Formula; Space group; Theory; Remark; Alloy formation enthalpy from the P63/mmc parent compounds SrMnO₃ and BaMnO₃ [meV/atom]
Ba₃SrMn₄O₁₂; No. 164; PBE; "not the ground state; doubtful: the cell and its end members may not have kept one structure"; 12.89
BaSr3Mn4O12; P-6m2; PBE; "not the ground state; doubtful: the cell and its end members may not have kept one structure"; 10.78